* ZrNbAu2Ge4 (P4mm): r2SCAN electrons per atom (filled shells, Ge 4s) 1.4, band centre from the Fermi level (filled shells, Ge 4s) -8.89 eV, electrons per atom (filled shells, Ge 4p) 2.8, band centre from the Fermi level (filled shells, Ge 4p) -3.61 eV
* hexagonal Sc<sub>6</sub>AlSn<sub>2</sub> (No. 189): r2SCAN electrons per atom (filled shells, Sn 5p) 3.5, band centre from the Fermi level (filled shells, Sn 5p) -2.23 eV
* monoclinic La<sub>2</sub>RuZn (No. 11): r2SCAN electrons per atom (filled shells, Zn 3d) 9.9, band centre from the Fermi level (filled shells, Zn 3d) -7.30 eV
* trigonal FrPbBiCl<sub>6</sub> (No. 149): r2SCAN+rVV10 electrons per atom (filled shells, Pb 6s) 2.0, band centre from the valence band top (filled shells, Pb 6s) -5.56 eV, electrons per atom (filled shells, Pb 6p) 1.2, electrons per atom (filled shells, Bi 6s) 2.0, band centre from the valence band top (filled shells, Bi 6s) -8.72 eV, electrons per atom (filled shells, Bi 6p) 1.8
* tetragonal Y<sub>2</sub>Sc<sub>2</sub>Ge<sub>2</sub>C (No. 139): r2SCAN electrons per atom (filled shells, C 2p) 3.4, band centre from the Fermi level (filled shells, C 2p) -2.72 eV
* tetragonal YPt<sub>2</sub>AlSi (No. 129): r2SCAN electrons per atom (filled shells, Y 4d) 2.0, band centre from the Fermi level (filled shells, Y 4d) -2.77 eV, electrons per atom (filled shells, Pt 5d) 9.0, band centre from the Fermi level (filled shells, Pt 5d) -4.24 eV, electrons per atom (filled shells, Al 3p) 2.3, band centre from the Fermi level (filled shells, Al 3p) -3.47 eV
* TlAgZrSe3 (P21/m): r2SCAN+rVV10 electrons per atom (filled shells, Tl 6s) 1.9, band centre from the valence band top (filled shells, Tl 6s) -4.72 eV, electrons per atom (filled shells, Tl 6p) 1.0, electrons per atom (filled shells, Ag 4d) 9.8, band centre from the valence band top (filled shells, Ag 4d) -4.31 eV, electrons per atom (filled shells, Zr 4d) 2.7
* triclinic C<sub>6</sub>H<sub>12</sub>Ga<sub>4</sub>O<sub>18</sub>P<sub>6</sub> (No. 2): r2SCAN+rVV10 electrons per atom (filled shells, C 2p) 3.4, band centre from the valence band top (filled shells, C 2p) -3.75 eV, electrons per atom (filled shells, P 3p) 1.3, band centre from the valence band top (filled shells, P 3p) -5.03 eV, electrons per atom (filled shells, O 2p) 5.0, band centre from the valence band top (filled shells, O 2p) -2.70 eV
* monoclinic Yb<sub>6</sub>Cl<sub>13</sub> (No. 15): r2SCAN electrons per atom (filled shells, Yb 5d) 0.9, band centre from the Fermi level (filled shells, Yb 5d) -5.77 eV, electrons per atom (filled shells, Yb 4f) 13.8, band centre from the Fermi level (filled shells, Yb 4f) -0.37 eV, electrons per atom (filled shells, Cl 3p) 5.4, band centre from the Fermi level (filled shells, Cl 3p) -5.33 eV
* orthorhombic YPd<sub>3</sub>In<sub>2</sub> (No. 62): r2SCAN electrons per atom (filled shells, Y 4d) 1.9, band centre from the Fermi level (filled shells, Y 4d) -2.70 eV, electrons per atom (filled shells, Pd 4d) 9.3, band centre from the Fermi level (filled shells, Pd 4d) -3.21 eV, electrons per atom (filled shells, In 5s) 1.1, band centre from the Fermi level (filled shells, In 5s) -6.29 eV
* NaMn2Mo2O10H3 (C2/m): r2SCAN+U electrons per atom (filled shells, Mn 3d) 5.1, band centre from the valence band top (filled shells, Mn 3d) -2.43 eV, electrons per atom (filled shells, Mo 4d) 3.4, band centre from the valence band top (filled shells, Mo 4d) -5.37 eV, electrons per atom (filled shells, O 2p) 4.9, band centre from the valence band top (filled shells, O 2p) -3.96 eV
* Li2YScAg2In2 (P-4m2): r2SCAN electrons per atom (filled shells, Y 4d) 2.3, band centre from the Fermi level (filled shells, Y 4d) -2.02 eV, electrons per atom (filled shells, Sc 3d) 1.9, band centre from the Fermi level (filled shells, Sc 3d) -1.58 eV, electrons per atom (filled shells, Ag 4d) 9.7, band centre from the Fermi level (filled shells, Ag 4d) -5.44 eV